Computed values

- a-InGaZnO4 obtained at a quenching rate of 3 K ps⁻¹, O atom (bonded to 1 In, 1 Ga and 2 Zn; 2.99 Å from the defect) at interstitial H (charge -1; as H on metal; nearest metals Ga at 1.7 Å, Zn at 1.9 Å, Ga at 2.4 Å, Ga at 2.6 Å and Ga at 3.2 Å): DFT (r2SCAN) (remark: such values missed their lab check; a learned potential made the glass; usually not the lowest form at this charge) ¹⁷O QCC (C_Q) -1.94 MHz, electric-field-gradient (EFG) asymmetry η 0.87